Calculated properties

Formula & Space group & System & Method & Remark & Result \\
\hline
La4SiSeS2 & No. 10 & - & rSCAN & doubtful: it includes the strain energy of another functional's geometry & formation energy -2.02 eV/atom \\
HfZrO4 & No. 88 & - & LDA & - & formation energy -3.91 eV/atom \\
Sr2SI2 & No. 164 & - & r2SCAN+D4 & - & volume per atom 37.6 Å3/atom \\
ZrCu2Ni2Ga & Imm2 & +1% biaxial strain in the (001) plane & PBEsol & - & theoretical bandgap energy 0.00 eV \\